Computed values

Crystal; Symmetry; Case; Theory; Total EPC strength
Sc5S4Cl2; P-3m1; spin-orbit: if heavy; linear response in r2SCAN; 0.92